Simulation summary

tetragonal intermetallic YCuSn (P4/nmm) by r2SCAN-L => formation energy per atom -0.6 eV/atom
orthorhombic Hg₄SSe₂Te (Amm2) by PET-OMAD-S (machine-learned potential) => formation energy per atom -0.2 eV/atom
orthorhombic Sr₂AgAuCu₂Si₄ (C222) by vdW-DF-cx => formation energy per atom -0.4 eV/atom
trigonal barium tantalum fluoride BaTa₂F₆ (P-31m) by r2SCAN+D3(BJ)-ATM => formation energy per atom -2.9 eV/atom
monoclinic strontium calcium telluride SrCa₅Te₆ (C2/m) by rSCAN (remark: doubtful: it includes the strain energy of another functional's geometry) => formation energy per atom -1.9 eV/atom
cubic intermetallic ZrNbV₄ (F-43m) by HSE06 hybrid DFT => formation energy per atom 0.0 eV/atom
rhombohedral Cd₅HgSSe₅ (R3) by r2SCAN+SOC (remark: doubtful: it includes the strain energy of another functional's geometry) => formation energy per atom -0.7 eV/atom
orthorhombic lanthanum gallium telluride La₂GaTe (Cmcm) by DFT-LDA (remark: doubtful: it includes the strain energy of another functional's geometry) => formation energy per atom -1.0 eV/atom
Ga3AlN2P2 (P3m1) by RPA@r2SCAN => formation energy per atom -0.5 eV/atom
tetragonal beryllium zinc sulfide BeZnS₂ (P-4m2) by r2SCAN meta-GGA => formation energy per atom -1.1 eV/atom
rhombohedral beryllium mercury magnesium telluride BeHgMg₂Te₄ (R3m) by DFT (PBEsol) => formation energy per atom -0.5 eV/atom
tetragonal barium radium lead fluoride BaRaPb₂F₈ (P4/mmm) by SCAN (remark: doubtful: it includes the strain energy of another functional's geometry) => formation energy per atom -3.3 eV/atom